Calculated properties

WMo3Te8 (space group Imm2), +2.4% uniaxial strain along [010] | DFT-LDA (remark: doubtful) | average electron effective mass: 0.50 m0
maricite sodium manganese(II) phosphate (space group Pnma, no. 62), (100) plane strained biaxially by -0.5% | r2SCAN meta-GGA (remark: not the ground state) | average electron effective mass: 0.46 m0
ordered HTa₀.₅Nb₀.₅O₃ (space group R32, no. 155) | DFT-LDA | average electron effective mass: 0.53 m0
ScBiAl₂O₆ (space group P3̄m1, no. 164) | GGA-PBE | average electron effective mass: 0.45 m0
ZrGe₄SiN₈ (space group R3m, no. 160) | DFT-LDA | average electron effective mass: 0.26 m0
aluminium tantalate (space group P4̄m2, no. 115) | DFT-LDA (remark: doubtful) | average electron effective mass: 0.82 m0
ordered AlAs₀.₂₅Sb₀.₇₅ (space group P4̄m2, no. 115) | DFT-LDA | average electron effective mass: 0.09 m0
LuScAl₂O₆ (space group P4/mmm, no. 123) | r²SCAN+rVV10 | average electron effective mass: 0.76 m0
Cs2SrV4O12 (space group P4/mmm), +3% uniaxial strain along [001], other dimensions held | GLLB-SC | average electron effective mass: 3.26 m0
BaMgHfTiO₆ (space group F4̄3m, no. 216) | GGA-PBEsol | average electron effective mass: 0.34 m0
LaSO (space group Cmce, no. 64), under uniaxial strain of +1.5% in the [100] direction, other dimensions fixed | r2SCAN meta-GGA | average electron effective mass: 0.68 m0
ordered Hf₀.₂₅Ti₀.₇₅O₂ (space group Cmmm, no. 65), (100) plane strained biaxially by -1.5% | GGA-PBEsol (remark: doubtful) | average electron effective mass: 0.82 m0
Hf₂TiGeO₈ (space group P2, no. 3), uniaxial strain ε = +1.5% along [001] | r2SCAN meta-GGA (remark: doubtful) | average electron effective mass: 1.29 m0
In₂PI (space group P6̄m2, no. 187), under an applied pressure of 2 GPa | rev-vdW-DF2 (remark: doubtful: the gap is so narrow that the bands may be inverted) | average electron effective mass: 1.46 m0
CdAl₂Se₂Te₂ (space group C2, no. 5), (001) plane strained biaxially by -1.5% | GGA-PBEsol | average electron effective mass: 0.19 m0
Na₃Cl₂I (space group P6̄m2, no. 187) | WC | average electron effective mass: 0.37 m0
Li₂MgNb₂O₇ (space group I4/mmm, no. 139) | GGA-PBE | average electron effective mass: 0.44 m0
Pb8SeTe7 (space group C2/m), +1.6% uniaxial strain along [010], other dimensions held | DFT-LDA | average electron effective mass: 0.12 m0
tetragonal strontium nickel molybdate, uniaxial strain ε = +3% along [100] | r2SCAN meta-GGA (remark: doubtful) | average electron effective mass: 1.27 m0
LiAuCo₂O₄ (space group C2/m, no. 12) | RPBE (remark: doubtful) | average electron effective mass: 0.66 m0
Sr₃Ti₂SnO₉ (space group P4/mmm, no. 123) | r2SCAN meta-GGA | average electron effective mass: 0.67 m0
YAlS₃ (space group Imma, no. 74) | WC | average electron effective mass: 0.78 m0
thortveitite-type indium digermanate (space group C2/m, no. 12), uniaxial strain ε = -2% along [010] | TPSS | average electron effective mass: 0.24 m0
LiYTe₂ (space group R3̄m, no. 166) | GGA-PBEsol | average electron effective mass: 0.36 m0